Calculated properties

## trirutile-type MgBi$_{2}$O$_{6}$, +2% biaxial strain in the (001) plane, other dimensions held
rMS-RPBEl results
reflectance R at λ = 589 nm: 21.20 %
RI at 589 nm: 2.557
extinction coefficient at 589 nm: 0.572
RI at 193 nm: 2.051
extinction coefficient at 193 nm: 0.639

## cubic Au$_{3}$Cu (#221), +2% biaxial strain in the (111) plane
optB88-vdW results
remark: doubtful
mean density of states in a window of roughly ±0.2 eV centred on E$_{F}$: 0.302 states/eV per atom
average Fermi velocity: 9.001 10⁵ m/s

## orthorhombic CdSnCu$_{2}$O$_{4}$ (#25)
MACE-MPA-0 (machine-learned potential) results
remark: without LO-TO splitting
highest optical phonon frequency at Γ: 507 cm^-1

## monoclinic Sr$_{2}$BiTaO$_{6}$ (#12)
PBEsol results
remark: without LO-TO splitting
highest optical phonon frequency at Γ: 755 cm^-1